DFT results

c-In2O3, N(O)-N(O) complex, charge +3, spin 1/2, about C1 symmetry, nucleus: In with 4 O at 2.06 to 2.12 Å and 2 N at 2.34 to 2.40 Å, 2.4 Å from the atom with the most spin by DD-PBE0 on HSE06 geometries (remark: the isotropic part lacks core polarization) -> ¹¹⁵In isotropic hyperfine constant -33.1 MHz, axial hyperfine parameter b for indium-115 (with A∥ = a + 2b) 5.78 MHz
InGaZnO4 [P2/m, #10], Zn(Ga)-Zn(Ga) complex, Ga and Zn ordered in rows, charge -1, spin 1/2, about Cs symmetry, nucleus: In with 6 O at 2.16 to 2.21 Å, 3.28 Å from the atom with the most spin by PBEsol on HSE06 geometries (remark: the isotropic part lacks core polarization) -> ¹¹⁵In isotropic hyperfine constant -17.3 MHz, axial hyperfine parameter b for indium-115 (with A∥ = a + 2b) 0.14 MHz